Calculated properties

Compound & Space group & System & Theory & Remark & Result \\
\hline
trigonal Al6PAs3Sb2 & P3m1 & neutral vacancy on the Al sublattice (VAl) (site 5 of 6), 48-atom cell & PBEsol & doubtful & net spin moment of the cell 0.323 μB; largest spin moment on one atom 0.022 μB \\
orthorhombic intermetallic FeAl2 & Fddd & Rh substitutional on Fe (RhFe), 1 in 16 & LDA & doubtful & net spin moment of the cell 0.017 μB; largest spin moment on one atom 0.005 μB \\
Hf2TiS6 & - & neutral Ti vacancy in a sheet, 36-atom cell & HISS & doubtful & net spin moment of the cell 4 μB \\
enargite-type copper(I) tetrathiophosphate & - & Sb substitutional on S (SbS) (site 2 of 3), 3.12% Sb & r²SCAN+D3(BJ) & - & net spin moment of the cell 1 μB; largest spin moment on one atom 0.166 μB \\
orthorhombic perovskite calcium titanium trioxide & - & Ta substitutional on Ti (TaTi), 25% Ta & r2SCAN & doubtful & net spin moment of the cell 0.280 μB; largest spin moment on one atom 0.071 μB \\
monoclinic CoC14N2H18O5 & Pm & F substitutional on O (FO) (site 1 of 5), 1 in 5 & LDA & doubtful: the moment doesn't fit the electron count, so bands are partly filled on this k-mesh & net spin moment of the cell 2.124 μB; largest spin moment on one atom 2.199 μB \\
monoclinic TlSbP2S6 & P2_1 & Cd substitutional on Tl (CdTl), 1 in 4 & r2SCAN & - & net spin moment of the cell 1 μB; largest spin moment on one atom 0.326 μB \\
rhombohedral francium copper arsenide (Fr3Cu3As2) & R-3m & Sn substitutional on As (SnAs), 1 in 8 & r²SCAN+D3(BJ) & - & net spin moment of the cell 1 μB; largest spin moment on one atom 0.132 μB \\